When Pd2AuCu2 (space group Cmcm) is calculated with r2SCAN+D3(BJ) (remark: doubtful: the cell and its end members may not have kept one structure), the alloy formation enthalpy from the I4/mmm parent compounds Au3Cu2 and Pd3Cu2 is -54.21 meV/atom.